Calculated properties

m-HfO2, Nb–Mg defect pair (Nb_Hf–Mg_Hf), charge -1, atom: Mg with 7 O at 2.05 to 2.44 Å, part of the defect / HSE06 ΔSCF on r²SCAN geometries (remark: such values missed their lab check, which had only other elements; the frozen core may make Mg's shifts 10 to 20% too large) / core-level Mg 2p binding-energy shift (relative to Mg on Hf's site at charge -2): 0.39 eV